| Crystal | Case | Functional | Remark | Quadrupole coupling C_Q of ¹¹⁵In [MHz] |
|---|---|---|---|---|
| amorphous In2O3 (a-In2O3) | In atom (bonded to 6 O at 2.05 to 2.43 Å), undefected host, quenched structure no. 7 | r2SCAN with semicore states | such values missed their lab check, which had only other elements; a learned potential made the glass | -347 |
| amorphous 3:2:1 indium-gallium-zinc oxide | In atom (bonded to 6 O; 3.75 Å from the defect) at interstitial H (charge -1; as H on metal; nearest metals In at 1.8 Å, In at 2.2 Å, Ga at 3.0 Å, Zn at 3.6 Å and In at 3.7 Å) | HSE06 on r2SCAN geometries | such values missed their lab check, which had only other elements; a learned potential made the glass; usually not the lowest form at this charge; includes a lasting rearrangement of the glass | 308 |